compound; symmetry; case; functional; calculated E_gap [eV]
Ga2AlP3 (gallium aluminum phosphide); P3m1; uniaxial strain ε = -1% along [0001]; PBE0@PBE; 2.82